According to PBE0-D3(BJ)//ωB97X-D3(BJ), the gas-phase ion-pair formation e⁻ + dmamp → (CH3)2NCH2C(CH3)2⁺ (rearranged) + O⁻ + e⁻ (parent molecule: 1-dimethylamino-2-methyl-2-propoxyl radical) (remark: not checked against measurements) has a thermochemical threshold energy at 0 K of 8.07 eV.
At the r2SCAN+rVV10 level, polar o-ZrO₂ co-doped on the cation sublattice with In (3.12%) and Ta (3.12%) (fully relaxed, single Zr₃₀InTaO₆₄ SQS) shows a volume per cation site of 33.85 Å³ and a mean polar displacement of the anions from their fluorite sites of 0.287 Å.